DFT results

We ran HSE06@PBE on ordered In0.75Ga0.25S (space group Pm) (using the In3GaSe4 cell parameters) and found that its theoretical direct band gap is 1.205 eV. When LiSbO3 (space group R-3) (-1.5% (11-20) biaxial strain) is calculated with PBE, the average electron effective mass is 0.44 m_0. We ran optB86b-vdW on MoWS2Se2 (space group P-6m2) and found that its formation enthalpy is -0.79 eV/atom. When P2O3 (space group Fd-3m) is calculated with rev-vdW-DF2 (remark: doubtful), the mh* (harmonic average over directions) is 4.332 m_0. We ran SevenNet-l3i5 (machine-learned potential) on Au6AsPO8 (space group P23) (remark: without LO-TO splitting) and found that its highest phonon wavenumber at q = 0 (without LO–TO splitting) is 841 cm^-1. When ZrVSe4 (space group Pc) (+1.6% (001) biaxial strain) is calculated with LAK, the net spin moment is 0.17 μ_B/atom. When Sb2AlP2As (space group P3m1) is calculated with optB88-vdW (remark: doubtful: it relaxed to a cell whose proportions differ from the given one's by over 8%), the average volume per atom is 30.1 Å3/atom. We ran PBE on HfTi5N6 (space group P-6m2) and found that its formation enthalpy is -1.57 eV/atom. We ran PBE on Hf4ZnSi (space group I422) ([110] axis strained uniaxially by -2%) and found that its average lateral strain is 0.635 %. When LaB6 (space group Pm-3m) is calculated with WC (remark: without LO-TO splitting), the highest phonon wavenumber at q = 0 (without LO–TO splitting) is 1281 cm^-1. In experiments on it, the highest zone-centre phonon is 1258 cm⁻¹ (A1g, highest Raman-active mode, Raman scattering). We ran r2SCAN0 on GeSi5 (space group C2/m) ([010] axis strained uniaxially by -3%) and found that its theoretical bandgap is 1.33 eV. We ran HSE06@PBE on NaAlTe2 (space group I4/mcm) and found that its theoretical direct band gap is 1.937 eV. When SrVBi2 (space group I4/mmm) (-1% (001) biaxial strain) is calculated with SevenNet-0 (machine-learned potential), the elastic strain energy is 1.397 meV per atom and the ⟨σ∥⟩ (tension positive) is -0.742 GPa. We ran PBE on WCoSi4 (space group P4/mmm) and found that its ρ is 6.909 g/cm³, its mean nearest-neighbor separation is 2.358 angstrom, its lattice parameter a is 3.547 angstrom, its c is 6.783 angstrom and its average W-site bond length (8 nearest neighbors) is 2.610 angstrom. When Be2HfCo (space group Fm-3m) is calculated with r2SCAN+rVV10 (remark: doubtful: it includes the strain energy of another functional's geometry), the formation enthalpy is -0.12 eV/atom. We ran PBE on a free-standing 2D crystal of InTeI (uniaxially strained by +1.5% along a shortest lattice vector) and found that its resulting in-plane strain in the transverse direction is -0.399 %.